DFT results

| Compound | Symmetry | Functional | Remark | ΔH_mix relative to Ge₃N₄ (Fd3̄m) and Si₃N₄ (Fd3̄m) [meV/atom] |
|---|---|---|---|---|
| rhombohedral ordered Si₂.₅Ge₀.₅N₄ | R3̄m | LDA | doubtful: it includes the strain energy of another functional's geometry | 36.48 |
| cubic SiGe₂N₄ | Fd3̄m | PBEsol | doubtful | 73.80 |
| orthorhombic Si₂GeN₄ | Imma | PET-MAD-S 1.6 (machine-learned potential) | - | 49.57 |